First-principles data

r2SCAN predicts that amorphous Al51Si49 oxynitride with 25% N (remark: a learned potential made the glass) has a formation energy of -2.481 eV/atom.

r2SCAN gives Co₀.₅Fe₀.₂₁Ti₀.₁₇Nb₀.₁₂ metallic glass (remark: a learned potential made the glass) a density of 7.846 g/cm³, a mean coordination of 12.7, a mean bond length of 2.642 Å and a formation energy of -0.00796 eV/atom.

r2SCAN+rVV10 gives amorphous Al85Si9Hf6 oxide (remark: a learned potential made the glass) a density of 3.588 g/cm³, a Young's modulus of 150 GPa, a mean coordination of the cations of 4.67, a mean bond length of 1.823 Å and a formation energy of -3.22 eV/atom.

r2SCAN+D3 gives a-As₀.₄₄S₀.₅₆ (remark: a learned potential made the glass) a formation energy of -0.0551 eV/atom.